{"compound": "Si3H8* dissociation to SiH3SiH2* + SiH3* on Si-precovered NiSi(111) (Ni/Si termination, 2.6 Si adatoms nm⁻²)", "system": "lateral cell area: 1.16 nm²", "method": "rev-vdW-DF2", "remark": "not checked against measurements", "reaction energy at infinite separation of the adsorbed species [eV]": -0.99}
{"compound": "amorphous SiO2 with 4.1×10¹⁴ OH/cm²", "system": "reaction [C2H2N3]* + HfCp(NMe2)3 → NMe2* + [C2H2N3]Hf(C5H5)(NMe2)2 (HfCp(NMe2)3 = (cyclopentadienyl)tris(dimethylamido)hafnium) at a full inhibitor layer of 1,2,4-triazole (bound by triazole + OH* → C2H2N3* + H2O; 3.4 per nm²), slab cell with a surface area of 1.45 nm²", "method": "HSE06-D3(BJ)//r²SCAN+rVV10", "remark": "not checked against measurements; one patch of a glass that a learned potential made; the by-product is still bonded; the slab has a lower form", "reaction energy from separated reactants to an intermediate with the byproduct still bound [eV]": -1.01}
{"compound": "dissociation of adsorbed cyclo[C(C(CH2)2)CH(O)CHC(C)CHCH] into cyclo[C(C(CH)(CH2))CH(O)CHC(C)CHCH]* and H* on Ru(0001)", "method": "optB88-vdW//rev-vdW-DF2", "remark": "not checked against measurements", "reaction energy at infinite separation of the adsorbed species [eV]": 0.35}
{"compound": "loss of one N atom from adsorbed CCN to the surface, forming C2* and N*, on Al-terminated Al3Ti(110)", "method": "RPBE//rev-vdW-DF2", "remark": "not checked against measurements", "reaction energy at infinite separation of the adsorbed species [eV]": 0.31}
{"compound": "reaction Ta(N(CH3)2)2(NH2)* → Ta(HN(CH3)2)(N(CH3)2)(NH)* on N-terminated ε-TaN(10-11)", "method": "RPBE//rev-vdW-DF2", "remark": "this method puts whole depositions too far uphill", "reaction energy at infinite separation of the adsorbed species [eV]": 0.13}
{"compound": "buckled-dimer p(2×2) phase of the clean (100) face of silicon", "system": "reaction PH2(tBu) → PH2* + tBu* (PH2(tBu) = (tert-butyl)phosphine), slab cell with a surface area of 1.18 nm²", "method": "r²SCAN+rVV10", "remark": "not checked against measurements", "reaction energy before product desorption, relative to the separated reactants [eV]": -2.92}
{"compound": "the reaction MoO(OH)* → MoO2* + H* on Mo(111)", "method": "RPBE//rev-vdW-DF2", "remark": "this method puts whole depositions too far uphill", "reaction energy at infinite separation of the adsorbed species [eV]": -0.58}
{"compound": "SiHCl_ads → SiH_ads + Cl_ads on silicon-terminated TiSi2(111) with the C54 structure", "method": "rev-vdW-DF2", "remark": "not checked against measurements", "reaction energy at infinite separation of the adsorbed species [eV]": 0.14}
{"compound": "*CHCCHC + *O → *CCHCC + *OH on Co(0001)", "method": "rev-vdW-DF2", "remark": "not checked against measurements", "reaction energy at infinite separation of the adsorbed species [eV]": 0.68}
{"compound": "reaction AlH(hfac)* → AlH* + hfac* on Al-terminated θ-CuAl2(001)", "system": "hfac: hexafluoroacetylacetonate", "method": "optB88-vdW//rev-vdW-DF2", "remark": "this method puts whole depositions too far uphill; the surface itself rearranges", "reaction energy at infinite separation of the adsorbed species [eV]": 0.00}
{"compound": "Ti(NH2)Cl3(ad) → Ti(HCl)(NH)Cl2(ad) on TiN(100) (N/Ti-terminated)", "method": "rev-vdW-DF2", "remark": "this method puts whole depositions too far uphill", "reaction energy at infinite separation of the adsorbed species [eV]": 2.42}
{"compound": "the reaction CHCH2CCCHCHC* + O* → CHCHCCCHCHC* + OH* on Ir(211)", "method": "RPBE//rev-vdW-DF2", "remark": "not checked against measurements", "reaction energy at infinite separation of the adsorbed species [eV]": -0.06}
{"compound": "bare W(110)", "system": "reaction [C2H5O]* + MoCl5 → Cl* + [C2H5O]MoCl4* at a full inhibitor layer of ethanol (bound by EtOH → C2H5O* + ½ H2; 6.7 per nm²), less one molecule per cell,, 1.48 nm² cell", "method": "optB88-vdW//r²SCAN+rVV10", "remark": "not checked against measurements; the reference layer relaxed to a lower form", "reaction energy before product desorption, relative to the separated reactants [eV]": -2.87}
{"compound": "β-Si3N4(0001) with 6.0 surface NH2 and 6.0 surface NH species per square nanometre", "system": "reaction N-H* + N-SiH2I* → (N)2SiH2* + HI (later ligand exchange; following N-H* + SiH2I2 → N-SiH2I* + HI; the grafted Si is bonded to one NH of the surface), lateral cell area of 1.50 nm²", "method": "ωB97M-V//r²SCAN+rVV10 with a CCSD(T) cluster correction", "remark": "not checked against measurements", "reaction energy ΔEr to the isolated products [eV]": 0.93, "ΔE_rxn (adsorbed products, before desorption) [eV]": 0.04, "desorption energy of the gaseous product [eV]": 0.90}
{"compound": "dissociation step *SiH3SiHSiH3 → *SiH3SiH + *SiH3 on the (100) facet of CoSi terminated by both Co and Si", "method": "RPBE//rev-vdW-DF2", "remark": "not checked against measurements", "reaction energy at infinite separation of the adsorbed species [eV]": 0.40}
{"compound": "Si(001)-(2×1) with no spectator adsorbates around the reaction site", "system": "reaction SiH2* → SiH* + H* (decomposition of an adsorbed fragment; the group's H moves to a surface Si atom that is bonded to its site) bridging neighbouring atoms of two dimers in one row (Ge and Ge), lateral cell area of 2.36 nm²", "method": "r²SCAN+rVV10", "remark": "not checked against measurements; a state with two lone dangling bonds may have a lower, spin-polarized form", "E_rxn [eV]": 0.10}
{"compound": "bare Cu(111)", "system": "reaction RuCpEt(CO)2 → C9H9O2Ru* + H* (by C-H scission; RuCpEt(CO)2 = dicarbonyl(cyclopentadienyl)(ethyl)ruthenium), 0.88 nm² cell", "method": "optB88-vdW//r²SCAN+rVV10", "remark": "not checked against measurements", "reaction energy before product desorption, relative to the separated reactants [eV]": -0.13}
{"compound": "hydroxylated α-Al2O3(0001), with 15.3 bridging OH per nm²", "system": "reaction O-H* + O-SiH2I* → (O)2SiH2* + HI (later ligand exchange; following O-H* + SiH2I2 → O-SiH2I* + HI; the grafted Si is bonded to one O of the surface), 1.37 nm² cell", "method": "r²SCAN+rVV10", "remark": "not checked against measurements; other bonds change too", "reaction energy ΔEr to the isolated products [eV]": 0.95}
{"compound": "CHCHCHCHCCHC(ads) → CCHCHCHCCHC(ads) + H(ads) on the Rh(111) surface", "method": "RPBE//rev-vdW-DF2", "remark": "not checked against measurements", "reaction energy at infinite separation of the adsorbed species [eV]": -0.12}
{"compound": "OH-terminated wz-CoO(0001), 5.7 bridge-bonded OH per nm², a model for cobalt's native oxide", "system": "reaction O-H* + Ru(dmbd)(CO)3 → O-Ru(CO)3(dmbd·H)* (Ru(dmbd)(CO)3 = tricarbonyl(2,3-dimethylbutadiene)ruthenium), slab cell with a surface area of 1.40 nm²", "method": "r²SCAN+rVV10", "remark": "not checked against measurements", "energy of the adsorbed products relative to the separated reactants, with surface annealing [eV]": -0.77}
{"compound": "surface reaction MoO2(NH)Br(ads) → MoO2(NH)(ads) + Br(ads) on the Mo/N-terminated (001) plane of β-Mo2N", "method": "optB88-vdW//rev-vdW-DF2", "remark": "this method puts whole depositions too far uphill; the program warned about an electronic state", "reaction energy at infinite separation of the adsorbed species [eV]": -0.06}
{"compound": "Cu2O(100) with 5.6×10¹⁴ cm⁻² bridging OH (copper native oxide model)", "system": "reaction O-H* + AlMe3 → O-AlMe2* + CH4 (AlMe3 = trimethylaluminium), slab cell with a surface area of 1.43 nm²", "method": "rev-vdW-DF2//r²SCAN+rVV10", "remark": "not checked against measurements", "reaction energy before product desorption, relative to the separated reactants [eV]": -2.11, "net reaction energy with reactants and products at infinite separation [eV]": -1.89, "reaction energy between isolated reactants and isolated products, surface annealed [eV]": -2.15, "desorption energy of the gaseous by-product [eV]": 0.22}
{"compound": "the reaction Al(N(CH3)2)(acac)* → Al(N(CH3)2)* + acac* on Al/Ir-terminated IrAl(110)", "system": "acac: acetylacetonate", "method": "r²SCAN+rVV10//rev-vdW-DF2", "remark": "this method puts whole depositions too far uphill", "reaction energy at infinite separation of the adsorbed species [eV]": 1.02}
{"compound": "the reaction SiH2Cl* → SiHCl* + H* on Si-terminated Mo3Si(110)", "method": "optB88-vdW//rev-vdW-DF2", "remark": "not checked against measurements", "reaction energy at infinite separation of the adsorbed species [eV]": 0.20}
{"compound": "loss of one I atom from adsorbed CH3I to the surface, forming CH3* and I*, on Si-terminated NiSi2(111)", "method": "r²SCAN+rVV10//rev-vdW-DF2", "remark": "not checked against measurements", "reaction energy at infinite separation of the adsorbed species [eV]": -2.18}
{"compound": "amorphous Si46N32C26H28 (SiCN:H, [H] = 21 at.%)", "system": "reaction Si-C + HF → Si-F + H-C of one molecule with one Si-C bond, for one 1.91 Å Si–C bond selected for low product energy, attacked Si coordinated by 2 N and 2 C, leaving C by 1 H and 3 Si, at 84°, 114° and 122° to the breaking bond", "method": "r²SCAN+rVV10", "remark": "this method missed its lab check on reaction energies; the glass is a bond-switching model; this glass's gap and easiest reactions may be those of defects", "ΔE_rxn (vs. free molecule + empty glass, negative = favourable) [eV]": -2.38}
{"compound": "surface reaction CH3NH_ads → CH3N_ads + H_ads on CoAl(110), Al/Co termination", "method": "optB88-vdW//rev-vdW-DF2", "remark": "not checked against measurements", "reaction energy at infinite separation of the adsorbed species [eV]": -0.74}